{"formula": "ordered Sn0.25Si0.75C", "sg": "P-43m, no. 215", "case": "Al-on-Sn substitution (Al_Sn), 1 of 4 replaced", "xc": "revPBE", "substitution energy E_sub [eV]": -1.06}
{"formula": "SnMg2PCl3", "sg": "P4/mmm, no. 123", "case": "Sb-on-Sn substitution (Sb_Sn), 1 of 4 replaced", "xc": "PBE", "substitution energy E_sub [eV]": 1.15}
{"formula": "PdPt3GeSi3", "sg": "Pm, no. 6", "case": "Al-on-Si substitution (Al_Si) (next to 1 Pd, 5 Pt and 2 Si), 1 of 12 replaced", "xc": "PBEsol", "substitution energy E_sub [eV]": -0.74}
{"formula": "MgPbSe2", "sg": "R-3m, no. 166", "case": "Sb-on-Mg substitution (Sb_Mg), 1 of 7 replaced", "xc": "r2SCAN", "remark": "doubtful", "substitution energy E_sub [eV]": 3.53}
{"formula": "CdSbS2Br", "sg": "C2/m, no. 12", "case": "Al-on-Cd substitution (Al_Cd) (next to 4 Br and 2 S), 1 of 6 replaced", "xc": "PET-OMAD-S (machine-learned potential)", "substitution energy E_sub [eV]": -0.88}
{"formula": "CrMo3N4", "sg": "P-3m1, no. 164", "case": "Al-on-Cr substitution (Al_Cr), 1 of 4 replaced", "xc": "r2SCAN", "substitution energy E_sub [eV]": -0.94}
{"formula": "NbSi4C5", "sg": "Cm", "case": "B substituting for C (next to 4 Si), 1 in 25", "xc": "r2SCAN", "remark": "doubtful: it includes the strain energy of another functional's geometry", "substitution energy E_sub [eV]": 1.03}
{"formula": "lithium gallium selenide (LiGaSe2)", "sg": "P-4m2, no. 115", "case": "Co-on-Li substitution (Co_Li), 1 of 8 replaced", "xc": "MACE-MPA-0 (machine-learned potential)", "substitution energy E_sub [eV]": 2.47}
{"formula": "AlOs2W", "sg": "Fm-3m, no. 225", "case": "Ge-on-Al substitution (Ge_Al), 1 of 8 replaced", "xc": "PET-MAD-S 1.6 (machine-learned potential)", "substitution energy E_sub [eV]": 2.30}
{"formula": "cubic lithium bismuthide", "case": "Ca-on-Li substitution (Ca_Li) (next to 4 Bi and 4 Li), 1 of 24 replaced", "xc": "PBEsol", "remark": "doubtful", "substitution energy E_sub [eV]": 0.69}
{"formula": "PbAl2GeI2", "case": "Si-on-Ge substitution (Si_Ge) in a sheet, 1 of 4 replaced", "xc": "MACE-MPA-0 (machine-learned potential)", "substitution energy E_sub [eV]": 0.32}
{"formula": "germanium nitride (Ge3N4)", "sg": "I-43d, no. 220", "case": "Sb-on-Ge substitution (Sb_Ge), 1 of 12 replaced", "xc": "LDA", "remark": "doubtful: it includes the strain energy of another functional's geometry", "substitution energy E_sub [eV]": 3.37}
{"formula": "TiNbCuAl5", "sg": "P4/mmm", "case": "Hf substituting for Nb, 1 in 4", "xc": "PET-OMat-S (machine-learned potential)", "substitution energy E_sub [eV]": 0.17}
{"formula": "SnGeSiN4", "sg": "Pm", "case": "Bi substituting for Sn (site 1 of 2), 1 in 4", "xc": "PBE+D3(BJ)", "remark": "doubtful: it includes the strain energy of another functional's geometry", "substitution energy E_sub [eV]": 2.92}
{"formula": "HfTi3N4", "sg": "R-3m", "case": "O substituting for N (next to 3 Hf and 3 Ti), 1 in 16", "xc": "SevenNet-0 (machine-learned potential)", "substitution energy E_sub [eV]": -1.29}
{"formula": "gallium arsenide (GaAs)", "case": "B-on-Ga substitution (B_Ga), 1 of 16 replaced", "xc": "PBE", "substitution energy E_sub [eV]": 1.52}